DFT results

formula; symmetry; case; method; total magnetic moment per atom [μ_B/atom]
orthorhombic Mn2FePt3; Cmmm, orthorhombic; -; DFT (PBE); 1.6
orthorhombic HMnSe2; Cmcm, orthorhombic; -; DFT-LDA; 0.9
Ba2Cu2VO5; Cmmm; -; r2SCAN meta-GGA; 0.3
tetragonal Sr2RuNbO6; I4/m, tetragonal; -0.5% biaxial strain in the (001) plane; rSCAN; 0.1